Computed values

Task: estimate the DFT-r2SCAN result for AlMgPt<sub>2</sub> (P4/mmm, no. 123) (with the lattice vectors of MgAu<sub>2</sub>Al).
Answer: ⟨d<sub>NN</sub>⟩ 2.785 Å and average Pt-site bond length (8 nearest neighbors) 2.785 Å

Q: What does DFT-HSE06 give for orthorhombic Cu2CdTiS2Se2 (Fmm2) (on the lattice of Cu2ZnTiS2Se2)?
A: The ⟨d<sub>NN</sub>⟩ is 2.319 Å and the average Cd-site bond length (4 nearest neighbors) is 2.550 Å.

Task: estimate the DFT-r2SCAN result for As<sub>2</sub>CaGeO<sub>8</sub> (C2/m, no. 12) (remark: doubtful: two programs disagree under PBEsol).
Answer: ⟨d<sub>NN</sub>⟩ 1.752 Å

Task: estimate the DFT-PBEsol result for TaGe2 (P6422) (on the lattice of TaSi2).
Answer: ⟨d<sub>NN</sub>⟩ 2.573 Å and average Ge-site bond length (14 nearest neighbors) 2.838 Å

Q: What does DFT-HSE06 give for FRb<sub>3</sub>Te (Pm-3m, no. 221) (+3% biaxial (001) strain at constant perpendicular cell length)?
A: The ⟨d<sub>NN</sub>⟩ is 3.052 Å, the shortest Te–neighbor distance in the first coordination shell is 3.986 Å and the d<sub>max</sub> from Te to its first coordination shell is 4.045 Å.

Task: estimate the DFT-r2SCAN result for Au<sub>3</sub>Ru (Pm-3m, no. 221) (with the lattice vectors of RuPt<sub>3</sub>).
Answer: ⟨d<sub>NN</sub>⟩ 2.758 Å and average Au-site bond length (12 nearest neighbors) 2.758 Å

Task: estimate the DFT-r2SCAN result for SrLaZr2O6 (I-42m) (on the lattice of SrLaTi2O6).
Answer: ⟨d<sub>NN</sub>⟩ 2.086 Å and average Zr-site bond length (6 nearest neighbors) 2.012 Å

Task: estimate the DFT-PBEsol result for galena (PbS) (Fm-3m, no. 225) (+2% biaxial (111) strain at constant perpendicular cell length).
Answer: ⟨d<sub>NN</sub>⟩ 2.991 Å, shortest S–neighbor distance in the first coordination shell 2.991 Å and d<sub>max</sub> from S to its first coordination shell 2.991 Å

Task: estimate the DFT-r2SCAN result for Cd<sub>2</sub>Mg<sub>2</sub>SSe<sub>3</sub> (P3m1, no. 156) (+2% biaxial (11-20) strain at constant perpendicular cell length).
Answer: ⟨d<sub>NN</sub>⟩ 2.589 Å, shortest Cd–neighbor distance in the first coordination shell 2.600 Å and d<sub>max</sub> from Cd to its first coordination shell 2.697 Å

Task: estimate the DFT-r2SCAN result for Al<sub>2</sub>In<sub>3</sub>P<sub>5</sub> (I-4m2, no. 119) (+2% biaxial (001) strain at constant perpendicular cell length).
Answer: ⟨d<sub>NN</sub>⟩ 2.500 Å, shortest In–neighbor distance in the first coordination shell 2.566 Å and d<sub>max</sub> from In to its first coordination shell 2.576 Å

Q: What does DFT-r2SCAN give for ZrC (P6/mmm) (on the lattice of ZrO)?
A: The ⟨d<sub>NN</sub>⟩ is 2.280 Å and the average C-site bond length (5 nearest neighbors) is 2.295 Å.

Task: estimate the DFT-r2SCAN result for CNO<sub>2</sub>Y<sub>4</sub> (I4/mmm, no. 139) (with the lattice vectors of Sc<sub>4</sub>CNO<sub>2</sub>).
Answer: ⟨d<sub>NN</sub>⟩ 2.236 Å and average Y-site bond length (6 nearest neighbors) 2.255 Å

Task: estimate the DFT-r2SCAN result for MgSc<sub>4</sub>Zn<sub>3</sub> (R-3m, no. 166) (with the lattice vectors of Sc<sub>4</sub>Zn<sub>3</sub>Al).
Answer: ⟨d<sub>NN</sub>⟩ 2.818 Å and average Mg-site bond length (14 nearest neighbors) 3.090 Å

Task: estimate the DFT-r2SCAN result for Ga<sub>2</sub>O<sub>5</sub>Zn<sub>2</sub> (R3m, no. 160) (with the lattice vectors of Cd<sub>2</sub>Ga<sub>2</sub>O<sub>5</sub>).
Answer: ⟨d<sub>NN</sub>⟩ 2.038 Å and average Zn-site bond length (4 nearest neighbors) 2.062 Å

Q: What does DFT-PBEsol give for GaAlN2 (R3m) (+3.6% biaxial strain in the (0001) plane, other dimensions held)?
A: The ⟨d<sub>NN</sub>⟩ is 1.943 Å, the shortest Ga–neighbor distance in the first coordination shell is 1.968 Å and the d<sub>max</sub> from Ga to its first coordination shell is 1.988 Å.

Q: What does DFT-r2SCAN give for As<sub>2</sub>BeSn (I-42d, no. 122) (with the lattice vectors of BeSnP<sub>2</sub>)?
A: The ⟨d<sub>NN</sub>⟩ is 2.269 Å and the average As-site bond length (2 nearest neighbors) is 2.178 Å.